A neutral vacant hafnium site in ordered Hf₀.₅Ti₀.₅Zn in Fm3̄m, #225 (32-atom cell) was studied in WC, where its DOS near EF (about ±0.4 eV) equals 0.797 states/eV per atom.